| Formula | Symmetry | Case | Method | Remark | Largest on-site spin moment [μ_B] |
|---|---|---|---|---|---|
| TiPtCoAl | F-43m | - | DFT-PBEsol | not the ground state | 1.276 |
| Sr2CrNbO6 | C2/m | +3% uniaxial deformation along [010] | r²SCAN+rVV10 | not the ground state | 2.485 |